Computed values

| compound | symmetry | method | calculated E_g [eV] |
|---|---|---|---|
| Nb3Se2 | I4/mmm | optB88-vdW | 0.00 |
| ZrWO₄ | I4₁/amd | MS0 | 0.00 |